First-principles data

| Formula | Symmetry | Case | Method | Remark | Result |
|---|---|---|---|---|---|
| Al5Mn | P-62m, hexagonal | neutral interstitial O (O_{i}), 36-atom supercell | r²SCAN | doubtful | largest displacement magnitude among host-lattice atoms 0.251 angstrom |
| BiCu3Sn2 | P6_3/mmc, hexagonal | - | r²SCAN | - | cell length a 4.230 angstrom; lattice constant c 15.14 angstrom; mass density 9.017 g/cm3; nearest-neighbor distance averaged over all atoms 2.605 angstrom; minimum atomic pair distance r_min 2.474 angstrom |
| Hf4Co7Ge6 | Im-3m | Nb substituting for Co (6-fold site), 1 in 14 | LDA | - | near-Fermi-level density of states (DOS, window half-width ≈ 0.4 eV) 0.530 states/eV per atom |
| half-Heusler ScNiSb | F-43m | (110) surface, 8.5 Å film | LDA | - | CBM depth below vacuum 3.68 eV |